At the r2SCAN+U level, Y2AlMoO6 (P21/c) shows a density of 5.83 g/cm³ and an energy above competing phases of 15 meV/atom.
At the DFT-r2SCAN level, Bi6UO12 (R-3) shows a density of 8.96 g/cm³, an energy above competing phases of -13 meV/atom and a cohesive energy of 4.55 eV/atom.
At the r2SCAN+U level, Ni2Te3O8 (P1) shows a density of 5.48 g/cm³.
At the r2SCAN+rVV10 level, InAl4N5 (P21) shows a density of 4.33 g/cm³, an energy above competing phases of 16 meV/atom and a cohesive energy of 5.52 eV/atom.
According to DFT-r2SCAN, Nb3Si2B2 (Immm) has a density of 6.68 g/cm³, an energy above competing phases of 166 meV/atom, a cohesive energy of 6.42 eV/atom and a states at Fermi level of 0.39 per eV per atom.
At the r2SCAN+rVV10 level, Na2AuBi (Cmcm) shows a density of 7.21 g/cm³, an energy above competing phases of -20 meV/atom and a cohesive energy of 2.57 eV/atom.
According to r2SCAN+rVV10, HfF3 (Pm-3m) has a density of 5.44 g/cm³, an energy above competing phases of 432 meV/atom, a cohesive energy of 5.77 eV/atom and a states at Fermi level of 0.43 per eV per atom.
At the DFT-PBEsol level, VCrGa2 (I4/mmm) shows a density of 7.55 g/cm³, an energy above competing phases of 162 meV/atom and a states at Fermi level of 0.78 per eV per atom.
According to DFT-r2SCAN, NiCu3Ga4Al4 (R3m) has a density of 5.78 g/cm³, an energy above competing phases of 37 meV/atom, a cohesive energy of 3.73 eV/atom and a states at Fermi level of 0.24 per eV per atom.
At the r2SCAN+rVV10 level, CuInHfSe3 (Cmcm) shows a density of 7.26 g/cm³, an energy above competing phases of 63 meV/atom and a cohesive energy of 4.52 eV/atom.
At the r2SCAN+D4 level, PtGa2V2Te7 (P3m1) shows a density of 6.81 g/cm³, an energy above competing phases of 60 meV/atom and a states at Fermi level of 0.34 per eV per atom.
At the DFT-r2SCAN level, Ca2TlIn (Fm-3m) shows a density of 5.80 g/cm³, an energy above competing phases of 6 meV/atom, a cohesive energy of 2.71 eV/atom and a states at Fermi level of 0.43 per eV per atom.
At the DFT-r2SCAN level, CaTiGe2Se6 (R3) shows a density of 4.44 g/cm³, an energy above competing phases of 54 meV/atom and a cohesive energy of 3.91 eV/atom.
According to DFT-r2SCAN, Ga (Cmmm) has a density of 6.44 g/cm³, an energy above competing phases of 126 meV/atom, a cohesive energy of 2.71 eV/atom and a states at Fermi level of 0.37 per eV per atom. When Ga (Cmce) is measured, the cohesive energy is 2.82 eV per atom (heat of atomization). When Ga (alpha (A11), Cmce) is measured, the density is 5.91 g/cm³.
According to DFT-r2SCAN, RbAuGe2Cl6 (Pa-3) has a density of 3.54 g/cm³ and a cohesive energy of 3.13 eV/atom.
According to DFT-r2SCAN, Ti2NbSe (P4/nmm) has a density of 5.94 g/cm³, an energy above competing phases of 59 meV/atom, a cohesive energy of 5.22 eV/atom and a states at Fermi level of 0.91 per eV per atom.